First-principles data

When an In atom (bonded to 5 O; to 6 O without the defect; 2.27 Å from the defect) at an O vacancy holding one H (charge +1; as H on metal; the missing O was bonded to 4 In; nearest metals In at 1.9 Å, In at 2.3 Å, In at 2.3 Å, In at 2.4 Å and In at 3.8 Å) in a-InGaZnO (In:Ga:Zn = 5:1:6) is calculated with DFT (r2SCAN) (remark: such values missed their lab check, which had only other elements; a learned potential made the glass), the ¹¹⁵In C_Q is 180 MHz and the electric-field-gradient (EFG) asymmetry η is 0.42.
When NH2OH-induced Ti-O bond rupture in the Ti(OH)3-OTi(OH)3 cluster model of TiO2 in aqueous media with the reagent's O as the donor atom (3 further explicit waters, etchant at 1 mol/L, direct path with no adduct) is calculated with LC-ωPBE-D3(BJ)/SMD//B3LYP-D4 (remark: this method missed its lab check; rough, as its top isn't a saddle; a lower path may exist; the metal has fewer neighbors than in many solids, so may react far more easily than its film; the metal may hold too few waters; ωB97M-V's barriers on metals are below measured ones; forms with a further bridge, which can be much lower, were left out), the Gibbs free energy barrier at 25 °C (largest rise from the reactants or any preceding minimum, including off-path minima) is 32.5 kJ mol⁻¹ and the log10 of the per-bond transition state theory rate in s⁻¹ at 25 °C in 1 M etchant is 7.1.
When the reaction CH2C(O)CHC(CH2)O* + O* → CH2C(O)CHC(CH)O* + OH* on Rh(211) is calculated with rev-vdW-DF2 (remark: not checked against measurements), the energy change of the surface reaction, each species adsorbed on its own is -0.19 eV.
We ran r²SCAN+rVV10 on single Mo atom on freestanding pristine monolayer WSe2 in the 1H phase (remark: this method missed its lab check; a lower state that displaces an atom of the sheet isn't counted) and found that its E_sheet + E_free atom − E_sheet+atom at the most stable site is 0.87 eV and its energy at the most stable site relative to bulk Mo is 5.12 eV.